{"compound": "Ag2Cr3TaS8", "space_group": "R-3m, no. 166", "method": "r²SCAN shifted to the HSE06 gap", "RI at 589 nm (polarization ⊥ c)": 3.37, "real part of the refractive index for E ∥ c at 589 nm": 3.40}